Computed values

According to r²SCAN, an O atom (bonded to 2 Ga and 1 Zn; 2.88 Å from the defect) at an O vacancy holding one H (charge +1; as H on metal; the missing O was bonded to 2 In and 1 Ga; nearest metals Ga at 1.9 Å, In at 2.4 Å, In at 2.9 Å, Zn at 3.3 Å and Zn at 4.0 Å) in amorphous InGaZnO4 of low density (4.75 g/cm³) (remark: such values missed their lab check; a learned potential made the glass) has a ¹⁷O QCC (C_Q) of 4.60 MHz and a quadrupolar asymmetry of 0.75.

According to LAK on r2SCAN geometries, an O atom (bonded to 2 In and 1 Ga; to 2 In, 1 Ga and 1 Zn without the defect; 2.82 Å from the defect) at an O vacancy (charge +2; the missing O was bonded to 2 In, 1 Ga and 1 Zn; nearest metals Ga at 2.3 Å, In at 2.3 Å, In at 2.5 Å, Zn at 2.7 Å and In at 3.6 Å) in amorphous indium gallium zinc oxide with an atomic ratio of In:Ga:Zn = 4:1:1 (remark: such values missed their lab check; a learned potential made the glass; includes a lasting rearrangement of the glass) has a ¹⁷O QCC (C_Q) of 4.38 MHz.

At the r²SCAN level, an O atom (bonded to 2 In and 1 Zn at 1.86 to 2.05 Å) in amorphous In-Ga-Zn oxide (In:Ga:Zn = 4:2:3) (defect-free, quenched sample 6) (remark: such values missed their lab check; a learned potential made the glass) shows a ¹⁷O QCC (C_Q) of 5.51 MHz and a quadrupolar asymmetry of 0.33.

At the r²SCAN level, an O atom (bonded to 1 In, 1 Ga and 1 Zn; 2.85 Å from the defect) at an O vacancy (charge 0; the missing O was bonded to 1 In and 2 Ga; nearest metals In at 1.5 Å, Ga at 1.7 Å, Ga at 2.8 Å, Zn at 3.2 Å and Zn at 3.3 Å) in amorphous indium gallium zinc oxide with an atomic ratio of In:Ga:Zn = 2:1:1 (remark: such values missed their lab check; a learned potential made the glass) shows a ¹⁷O QCC (C_Q) of 5.14 MHz and a quadrupolar asymmetry of 0.51.